Simulation summary

Q: What does HSE06 on r²SCAN geometries give for an In atom (bonded to 6 O; 3.36 Å from the defect) at an O vacancy holding two H (charge +2; as one H on metal and a hydroxyl; the missing O was bonded to 2 In and 1 Ga; nearest metals Ga at 1.9 Å, In at 2.0 Å, In at 2.3 Å, Ga at 3.3 Å and Zn at 3.6 Å) in InGaZnO₄ quenched into the amorphous state at 3 K ps⁻¹ (remark: such values missed their lab check, which had only other elements; a learned potential made the glass)?
A: The ¹¹⁵In NMR quadrupolar coupling parameter C_Q is -350 MHz.

Q: What does r2SCAN give for an In atom (bonded to 5 O; 3.84 Å from the defect) at an O vacancy holding one H (charge +1; as H on metal; the missing O was bonded to 2 In and 1 Ga; nearest metals In at 2.1 Å, In at 2.4 Å, Zn at 2.6 Å, Ga at 2.7 Å and Zn at 3.1 Å) in a-InGaZnO (In:Ga:Zn = 2:1:1) (remark: such values missed their lab check, which had only other elements; a learned potential made the glass)?
A: The ¹¹⁵In NMR quadrupolar coupling parameter C_Q is -281 MHz and the ηQ is 0.48.

Q: What does HSE06 on r²SCAN geometries give for an In atom (bonded to 5 O; 3.61 Å from the defect) at an O vacancy holding one H (charge +1; as H on metal; the missing O was bonded to 3 In; nearest metals In at 1.8 Å, In at 2.2 Å, In at 2.3 Å, In at 3.2 Å and In at 3.6 Å) in a-InGaZnO (In:Ga:Zn = 10:1:1) (remark: such values missed their lab check, which had only other elements; a learned potential made the glass)?
A: The ¹¹⁵In NMR quadrupolar coupling parameter C_Q is -258 MHz.